DFT results

DFT-HSE06 gives Al on Mg's site next to N on O's site in MgO in Fm-3m (charge +1, spin 1/2, about C2v symmetry, nucleus: Mg with 5 O at 2.10 to 2.11 Å and 1 N at 2.24 Å, 2.24 Å from the atom with the most spin) (remark: the isotropic part lacks core polarization) a ²⁵Mg HFC principal component A_ii (smallest in magnitude) of 1.88 MHz, an intermediate-magnitude principal value of the ²⁵Mg hyperfine tensor of 2.36 MHz and a magnesium-25 hyperfine interaction along the principal axis of strongest coupling of 2.42 MHz. DFT-HSE06 gives Mg on Hf's site next to Ta on Hf's site in HfO2 in Pca21 (charge 0, spin 1/2, about C1 symmetry, nucleus: Mg with 7 O at 2.10 to 2.44 Å, part of the defect, 2.1 Å from the atom with the most spin) (remark: this charge is never the stable one; the electron may be partly the host's own; the isotropic part lacks core polarization) a ²⁵Mg HFC principal component A_ii (smallest in magnitude) of 2.26 MHz, an intermediate-magnitude principal value of the ²⁵Mg hyperfine tensor of 2.99 MHz and a magnesium-25 hyperfine interaction along the principal axis of strongest coupling of 3.01 MHz. DFT-HSE06 gives a Mn substitutional on Ga paired with a Mg substitutional on Ga in gallium(III) nitride (GaN) (charge -1, spin 2, about Cs symmetry, nucleus: Mg with 4 N at 2.03 to 2.09 Å, part of the defect, 3.13 Å from the atom with the most spin) (remark: the isotropic part lacks core polarization) a ²⁵Mg HFC principal component A_ii (smallest in magnitude) of -0.27 MHz, an intermediate-magnitude principal value of the ²⁵Mg hyperfine tensor of -0.31 MHz and a magnesium-25 hyperfine interaction along the principal axis of strongest coupling of -0.75 MHz.